We ran r²SCAN+rVV10 on the Ba3V2Se8 (01-15) surface in R-3m, rhombohedral (3 Se termination above Se, from the bulk band edges) and found that its ionisation energy is 5.4 eV.